DFT results

NbMoCo<sub>10</sub> [No. 148] was studied in DFT-PBEsol, where its volume equals 11.2 Å³/atom. Within PBEsol+DMFT, rhombohedral lanthanum orthoferrite ([11-20] axis strained uniaxially by -1%) is found to have a largest lasting moment of a d shell in the paramagnet of 4.635 μB and a largest instantaneous moment of a d shell of 4.667 μB. Within DFT-PBEsol, SrMnWO<sub>6</sub> [No. 149] is found to have an elastic constant C44 of 40.59 GPa, a largest spin moment on one atom of 2.704 μB, a Poisson's ratio (Hill average) of 0.310, a longitudinal speed of sound in a polycrystal of 5.356 km/s, a transverse speed of sound in a polycrystal of 2.813 km/s and an elastic Debye temperature of 396.2 K. Within DFT-PBEsol, Ta2Nb2VN5 [P-6m2] (-1.5% biaxial strain in the (0001) plane) is found to have a volume of 10.0 Å³/atom. MnOs<sub>6</sub>Ga [No. 187] (in the unit cell of MnNi<sub>6</sub>Ga) was studied in DFT-r2SCAN, where its mean distance to the nearest neighbour equals 2.472 Å and its mean distance from the Os site to its 12 nearest neighbours equals 2.512 Å. Within DFT-r2SCAN, GaTaO4 [Immm] is found to have a mean electron effective mass of 1.19 m_e. Within HSE06+D3(BJ), C<sub>8</sub>H<sub>6</sub>N<sub>2</sub>O<sub>2</sub>Te<sub>4</sub> [No. 2] is found to have a formation energy of 0.06 eV/atom. Bi<sub>4</sub>Ga<sub>4</sub>Se<sub>8</sub>TeS<sub>3</sub> [No. 6] was studied in PET-MAD-S 1.6+D3(BJ) (machine-learned potential), where its formation energy equals -0.53 eV/atom.